Simulation summary

formula; system; theory; remark; outward kinetic energy of escaped iridium (estimated, 9.783 eV recoil) [eV]; outward kinetic energy of escaped iridium (estimated, 12.82 eV recoil) [eV]
bare Ir(111); recoil ejection of Ir from the surface, kick along the outward normal to the Ir atom, which has 9 Ir-Ir bonds to the surface and is outermost, 0.76 nm² cell at 0 K; r2SCAN molecular dynamics; not checked against measurements; 0.45; 3.52